DFT results

formula  symmetry  case  theory  remark  result
tetragonal WO3  P4/ncc  +3.6% uniaxial strain along [100], other dimensions held  DFT (PBEsol)  doubtful  hole mass (harmonic mean over directions) 1.650 m_e
GaAl3SbAs3  P3m1  -  PET-OMat-S (machine-learned potential)  -  shear modulus (Hill average) 33.20 GPa; Young's modulus (Hill average) 83.66 GPa; elastic constant C11 103.2 GPa; elastic constant C12 37.10 GPa; elastic constant C13 29.66 GPa; elastic constant C33 124.3 GPa
Pb5S2SeTe2  R-3m  -  TPSS  -  calculated band gap 0.57 eV
Pt5Cu7  Cm  -  EAM (force field)  -  volume 12.6 Å³/atom
Rb2NaNF6  Fm-3m  -  HSE06 hybrid DFT  -  volume 14.3 Å³/atom
Ti3NiS6  R-3  -  BEEF-vdW  -  density of states within about 0.2 eV of the Fermi level 0.393 states/eV per atom
Zr4N2O5  I4cm  -  HISS  -  mean electron mass 0.77 m_e
LaGdNi4Ga2  P-6m2  -  PBEsol+U  -  net moment 0.90 μB/atom